DFT results

formula & space group & system & method & remark & shortest Li–O separation, defect charge +2 [angstrom] & Li off-site displacement, q = +2 [angstrom] \\
\hline
ordered Hf$_{0.5}$Zr$_{0.5}$O$_{2}$ & P2$_{1}$, no. 4 & Li-on-Hf substitution (Li$_\text{Hf}$), atomically ordered alloy & HSE06 & this charge state isn't settled & 1.88 & 0.77 \\